Calculated properties

When Rh3Pt5 [Cmmm] is calculated with r²SCAN, the states at Fermi level with spin-orbit coupling is 1.55 per eV per atom and the cohesive energy with spin-orbit coupling is 5.22 eV/atom.